[rigid-ion Morse (force field)] MgZnSiGeO6 (R3): cell volume per atom = 9.5 Å3/atom
[WC] Li3Ga2AlS3O3 (P1): cell volume per atom = 13.1 Å3/atom